{"compound": "bixbyite Y₂O₃", "system": "interstitial oxygen (Oᵢ)", "method": "PBE0", "metastable transition level above valence band (0/-1) [eV]": 2.83, "metastable transition level above valence band (-1/-2) [eV]": 2.04}
{"compound": "CuPt-ordered Ga₀.₅Al₀.₅As", "system": "arsenic-on-gallium antisite (As_Ga)", "method": "hybrid DFT (HSE06)", "transition level above valence band (+2/+1) [eV]": 0.64, "transition level below conduction band (+2/+1) [eV]": 1.07, "transition level above valence band (+1/0) [eV]": 1.02, "transition level below conduction band (+1/0) [eV]": 0.70}
{"compound": "half-Heusler PtScSb", "system": "(100) slab, terminated by half a layer of Pt over ScSb", "method": "DFT (r2SCAN)", "surface energy [J/m2]": 1.40}
{"compound": "4H-SiC", "system": "nitrogen–hydrogen defect pair (Nᵢ–Hᵢ)", "method": "DFT (r2SCAN)", "remark": "N_i can rearrange into a lower defect", "binding energy (positive if they attract) (H_i(+1) + N_i(0) → H_i–N_i(+1)) [eV]": 2.07, "binding energy (positive if they attract) (H_i(+1) + N_i(-1) → H_i–N_i(0)) [eV]": 3.47}
{"compound": "TlNaK₂O₃", "space_group": "P2₁/c", "system": "(001) slab, terminated by 2 O over NaTl", "method": "DFT (r2SCAN)", "surface energy [J/m2]": 0.47}
{"compound": "rutile TiO2", "space_group": "P42/mnm", "system": "Ga on Ti's site next to Mg on Ti's site", "method": "hybrid DFT (HSE06)", "remark": "sensitive to the host's soft mode", "net spin moment (charge -3) [μB]": 0}
{"compound": "orthorhombic CaCsI₃", "system": "(001) slab, terminated by 2 I over I, from the bulk band edges", "method": "r2SCAN+rVV10", "electron affinity [eV]": 2.46}
{"compound": "HfO₂", "space_group": "P4₂/nmc", "observed": "HfO2 (phase not stated): band gap = 5.5 eV (bulk)", "method": "DFT (r2SCAN)", "calculated band gap [eV]": 5.27}
{"compound": "BiB₂O₄F", "space_group": "P3₂", "system": "(21̄1̄1) slab, terminated by O over O and O, from the bulk band edges", "method": "DFT (r2SCAN)", "electron affinity [eV]": 2.39}
{"compound": "AlGaSr₂Se₅", "space_group": "Cmc2₁", "system": "selenium monovacancy (V_Se), under growth conditions most conducive to the defect, on the 4a site at (0, 0.28, 0.02)", "method": "r2SCAN+rVV10 with HSE06 band edges", "formation energy with Fermi level at valence band top (charge +2) [eV]": -0.82, "formation energy with Fermi level at valence band top (charge 0) [eV]": 2.68}
{"compound": "ordered CdSn₀.₅Ge₀.₅P₂", "space_group": "I4̄", "system": "(001) slab, terminated by half a layer of P over CdGe, from the bulk band edges", "method": "hybrid DFT (HSE06)", "electron affinity [eV]": 4.34}
{"compound": "Al₅Rh₂", "space_group": "P6₃/mmc", "system": "dilute Ru solute", "method": "DFT (r2SCAN)", "remark": "it replaces Rh; with a chemical potential of -2.72 eV for the replaced atom", "heat of solution from its element [eV]": -2.13}